{"compound": "ZnGaSnSb3", "space_group": "Imm2", "system": "at 300 K", "method": "r2SCAN+rVV10", "50% thermal conductivity accumulation frequency at 100 nm grain size [cm⁻¹]": 50, "90% thermal conductivity accumulation frequency at 100 nm grain size [cm⁻¹]": 102}
{"compound": "BeMgTe2", "space_group": "Pmn21", "system": "temperature: 600 K", "method": "r2SCAN+rVV10", "50% thermal conductivity accumulation frequency at 100 nm grain size [cm⁻¹]": 61, "90% thermal conductivity accumulation frequency at 100 nm grain size [cm⁻¹]": 108}
{"compound": "M'-fergusonite holmium tantalate", "system": "temperature: 300 K", "method": "r2SCAN", "median free path ℓ of the phonons that carry heat [nm]": 27, "median vg of heat-carrying phonons [km/s]": 2.7, "median lifetime of heat-carrying phonons [ps]": 9.0}
{"compound": "Mo3Fe2O8", "space_group": "Cmc21", "method": "r2SCAN+U", "shortest Mo–O bond length [Å]": 1.95, "shortest Fe–O bond length [Å]": 1.97}